Simulation summary

clean InAs(110) with adsorbed WF6, intact molecule, surface coverage 0.64 nm^-2 by r2SCAN+rVV10 → shortest W_ads–As_surf bond distance 2.82 Å, largest W-F bond length change, adsorbed minus free molecule 0.094 Å